Calculated properties

r2SCAN run on trigonal Co₃Be₂Al intermetallic (P-3m1) finished: mean atomic volume = 9.5 Å³ per atom
vdW-DF-cx run on orthorhombic YTe₃ (yttrium telluride) (Cmcm) finished: mean atomic volume = 29.2 Å³ per atom